| Formula | Symmetry | Case | Theory | Remark | Result |
|---|---|---|---|---|---|
| Al3Pd5 | P6_3/mcm | - | DFT-r2SCAN | doubtful: the average over energy may be far from the value at the Fermi level itself, and can even change the other way | near-Fermi-level density of states (DOS, window half-width ≈ 0.4 eV) 0.318 states/eV per atom |
| Pt2Zn3Sn2 | P63/mmc | neutral Zn interstitial, 42-atom cell | DFT-r2SCAN | - | near-Fermi-level density of states (DOS, window half-width ≈ 0.4 eV) 0.238 states/eV per atom |
| BGe3V5 | P6_3/mcm | Cr_V defect (8-fold site), 1 in 20 | SCAN+rVV10 | - | near-Fermi-level density of states (DOS, window half-width ≈ 0.4 eV) 0.723 states/eV per atom |
| PdScSi | Pnma | Sn_Si defect, 1 in 8 | DFT-HSE06 | - | near-Fermi-level density of states (DOS, window half-width ≈ 0.4 eV) 0.340 states/eV per atom |
| V2WMoS8 | P-6m2 | - | HSE06+D3(BJ) | - | near-Fermi-level density of states (DOS, window half-width ≈ 0.4 eV) 0.057 states/eV per atom; near-E_F spin polarization -0.99 %; largest single-site spin moment (m_max) 1.082 μ_B |
| Al9MoNbTa | Cm | - | DFT-HSE06 | - | near-Fermi-level density of states (DOS, window half-width ≈ 0.4 eV) 0.118 states/eV per atom; near-E_F spin polarization 12.10 %; largest single-site spin moment (m_max) 0.561 μ_B |
| CV3 | Cmcm | - | DFT-HSE06 | - | near-Fermi-level density of states (DOS, window half-width ≈ 0.4 eV) 0.355 states/eV per atom |
| AsCu3S3Se | Cm | Cd_Cu defect (site 1 of 2), 1 in 12 | MS-PBEl | - | near-Fermi-level density of states (DOS, window half-width ≈ 0.4 eV) 0.250 states/eV per atom |
| hexagonal Sb2Te | - | Br_Te defect (3-fold site), 1 in 12 | rVV10 | - | near-Fermi-level density of states (DOS, window half-width ≈ 0.4 eV) 0.349 states/eV per atom |
| HfNTi | P3m1 | - | AM05 | - | near-Fermi-level density of states (DOS, window half-width ≈ 0.4 eV) 0.773 states/eV per atom |
| GeSc3Te2 | Fddd | - | vdW-DF2 | - | near-Fermi-level density of states (DOS, window half-width ≈ 0.4 eV) 0.488 states/eV per atom |
| Au3Pd12Sb | P4/mmm | Sb_Pd[0] defect (site 3 of 5), 32-atom cell | DFT-PBEsol | - | near-Fermi-level density of states (DOS, window half-width ≈ 0.4 eV) 0.882 states/eV per atom |
| N7NbTi2Zr4 | R-3m | C_N defect (site 3 of 4), 14.3% C | DFT-HSE06 | - | near-Fermi-level density of states (DOS, window half-width ≈ 0.4 eV) 0.286 states/eV per atom |
| cubic perovskite CsEuF3 | - | La_Eu defect, 1 in 8 | DFT-r2SCAN | doubtful | near-Fermi-level density of states (DOS, window half-width ≈ 0.4 eV) 0.536 states/eV per atom; near-E_F spin polarization 70.26 % |
| Au2MgScSi2 | Amm2 | Ge_Si defect, 1 in 8 | HSE12 | - | near-Fermi-level density of states (DOS, window half-width ≈ 0.4 eV) 0.236 states/eV per atom |
| BaCuO3Sr | C2/c | - | DFT-r2SCAN | - | near-Fermi-level density of states (DOS, window half-width ≈ 0.4 eV) 0.133 states/eV per atom; mixing energy relative to Ba2CuO3 and Sr2CuO3 in the Immm structure 25.71 meV atom⁻¹ |
| AlCoCu | P2_1/m | Cu_Co[0] defect, 24-atom cell | DFT-PBEsol | - | near-Fermi-level density of states (DOS, window half-width ≈ 0.4 eV) 0.716 states/eV per atom; near-E_F spin polarization -48.42 %; net spin magnetization integrated over the cell 8.78 μ_B; largest single-site spin moment (m_max) 1.385 μ_B |
| CrSi (chromium monosilicide) | P4/nmm | C_i[0] defect, 32-atom cell | DFT-r2SCAN | - | near-Fermi-level density of states (DOS, window half-width ≈ 0.4 eV) 0.429 states/eV per atom |
| C2GeInSc4 | P-6m2 | Vac_Ge[0] defect, 32-atom cell | optB88-vdW | - | near-Fermi-level density of states (DOS, window half-width ≈ 0.4 eV) 0.485 states/eV per atom |
| Ge9Sn | I-4m2 | Al_Sn defect, 1 in 5 | GFN1-xTB (tight binding) | - | near-Fermi-level density of states (DOS, window half-width ≈ 0.4 eV) 0.123 states/eV per atom |
| CrGaMn2 | Fm-3m | - | HLE17 | doubtful | near-Fermi-level density of states (DOS, window half-width ≈ 0.4 eV) 0.891 states/eV per atom; near-E_F spin polarization -47.67 %; largest single-site spin moment (m_max) 3.394 μ_B |
| C2GeSi3 | P-4m2 | F_i[0] defect, 48-atom cell | DFT (LDA) | - | near-Fermi-level density of states (DOS, window half-width ≈ 0.4 eV) 0.164 states/eV per atom |
| AlMgNiRu | F-43m | Al_Ni[0] defect, 32-atom cell | mBEEF | - | near-Fermi-level density of states (DOS, window half-width ≈ 0.4 eV) 0.312 states/eV per atom |
| USb2 (uranium diantimonide) | P4/nmm | Ge_Sb defect (5-fold site), 1 in 16 | DFT (LDA) | - | near-Fermi-level density of states (DOS, window half-width ≈ 0.4 eV) 2.211 states/eV per atom; near-E_F spin polarization 2.56 %; net spin magnetization integrated over the cell 0.609 μ_B; largest single-site spin moment (m_max) 1.654 μ_B |